Calculated properties

| Crystal | Space group | Case | Theory | Result | experiment |
|---|---|---|---|---|---|
| fluorite calcium difluoride | - | - | r2SCAN meta-GGA | density 3.22 g/cm³; energy above competing phases -1359 meV/atom; cohesive energy 5.53 eV/atom | density = 3.2 g/cm³ (fluorite, colorless), cohesive energy = 370 kcal/mol (total bonding energy per mole of formula units) |
| BaSe$_{2}$S | P2$_{1}$ | temperature: 300, bands: hse06, carriers: holes, doping: 19 | perturbation theory (r2SCAN) | electronic permittivity, as AMSET was given it 6.5 | - |
| SrCaO2 | P4/mmm | - | r2SCAN0 | electronic permittivity 3.23; lowest optical vibration at Γ 163 cm⁻¹; highest vibration at Γ, with the longitudinal shift 547 cm⁻¹ | - |
| ScMo2O6 | P42/mnm | - | r2SCAN meta-GGA | volume 12 Å³ per atom | - |